First-principles data

LAK with a full core hole on r2SCAN geometries predicts that an O atom (neighbours Ga at 1.91 Å (which has 5 O), Zn at 2.11 Å (4 O), In at 2.12 Å (6 O), In at 2.44 Å (6 O)) in InGaZnO₄ in the amorphous phase (defect-free, quenched sample 7, 1 eV broadening, energy scale calibrated to ZnO's measured peak) (remark: not checked against measurements; a learned potential made the glass) has an O K-edge XANES peak height (absolute cross section, peak 1 of 3) of 1.05 Mb, a σ_peak (O K-edge, 2nd of 3 peaks) of 0.97 Mb and an absolute height of the 3rd of 3 oxygen K-edge absorption peaks of 0.26 Mb.